First-principles data

Within r2SCAN, K3LiNp2O6 (space group C2/m) is found to have an energy above hull of 40 meV/atom, a cohesive energy of 5.13 eV/atom, a density of 5.95 g/cm³ and a formation energy with spin-orbit coupling of -2.645 eV/atom.
Within r2SCAN+rVV10, K2Ta3Cl9 (space group C2/m) is found to have an electrons per atom (filled shells, K 3p) of 6.0, a band centre from the valence band top (filled shells, K 3p) of -13.82 eV, an electrons per atom (filled shells, Ta 5d) of 3.5, a band centre from the valence band top (filled shells, Ta 5d) of -3.20 eV, an electrons per atom (filled shells, Cl 3p) of 5.4 and a band centre from the valence band top (filled shells, Cl 3p) of -4.52 eV.
Ca2MnTa2O8 (space group C2/c) was studied in r2SCAN+U shifted to the HSE06 gap, where its refractive index at 589 nm (at 26° from a) equals 2.01, its refractive index at 589 nm (along b) equals 2.05 and its refractive index at 589 nm (at 28° from c) equals 2.06.
BaSiS3 (space group C2/c) was studied in r2SCAN+rVV10 shifted to the HSE06 gap, where its refractive index at 589 nm (along a) equals 2.09, its refractive index at 589 nm (along b) equals 2.09 and its refractive index at 589 nm (perpendicular to the ab plane) equals 2.18.
BaEuMgTe3 (space group Cmcm) was studied in r2SCAN+rVV10, where its band centre from the Fermi level (filled shells, Te 5s) equals -11.63 eV, its electrons per atom (filled shells, Te 5p) equals 5.0 and its band centre from the Fermi level (filled shells, Te 5p) equals -3.20 eV.
Mg6CuAg (space group I4/mmm) was studied in r2SCAN, where its mean Bader charge (Mg) equals 0.77 e, its mean Bader charge (Cu) equals -2.06 e and its mean Bader charge (Ag) equals -2.55 e.
Within r2SCAN, Sr2Mg3In4Al (space group P-4m2) is found to have an interband ε2 (3 eV) of 14 and an interband ε2 (5 eV) of 2.9.
Co7O2(AsO6)(AsO4) (space group Imma) was studied in r2SCAN+U shifted to the HSE06 gap, where its refractive index at long wavelengths equals 2.00, its electronic permittivity equals 4.01, its refractive index at 589 nm equals 2.05, its birefringence at long wavelengths equals 0.036, its birefringence at 589 nm equals 0.040 and its Abbe number equals 26.